Simulation summary

Formula; Symmetry; Case; Functional; Remark; Result
4H-SiC; P63mc; beryllium–titanium defect pair (Be_Si–Ti_Si), in its lowest form at each charge; HSE06; not checked against measurements; "ΔE_f (q = -1, E_F = E_VBM) at a hydrostatic volume change ΔV/V_0 = -1.5% 100 meV; ΔE_f (q = -1, E_F = E_VBM) at a hydrostatic volume change ΔV/V_0 = +1.5% -105 meV; ΔE_form (-2% biaxial strain, (001) plane, q = -1, E_F at VBM) 200 meV; ΔE_form (+2% biaxial strain, (001) plane, q = -1, E_F at VBM) -491 meV; formation enthalpy change of the defect in charge state -1 with uniaxial loading along [100] to -1% strain, preferred orientation, Fermi energy at the valence-band edge -24 meV; formation enthalpy change of the defect in charge state -1 with uniaxial loading along [100] to +1% strain, preferred orientation, Fermi energy at the valence-band edge -121 meV"
rutile GeO2; P42/mnm; Au on Ge's site, in its lowest form at each charge; HSE06; "the supercell may bias an open shell's anisotropy; not checked against measurements"; "ΔE_f (q = 0) at a hydrostatic volume change ΔV/V_0 = -1.5% 228 meV; ΔE_f (q = 0) at a hydrostatic volume change ΔV/V_0 = +1.5% -218 meV; change in defect formation energy at -2% biaxial strain in the (001) plane for charge state 0 442 meV; change in defect formation energy at +2% biaxial strain in the (001) plane for charge state 0 -361 meV; strain-induced shift in formation energy for charge state q = 0, uniaxial stress along [100], ε = -1% 52 meV; strain-induced shift in formation energy for charge state q = 0, uniaxial stress along [100], ε = +1% -59 meV"